Mg6ZnS7 (space group R-3m) by LDA (VWN) => calculated Eg 1.71 eV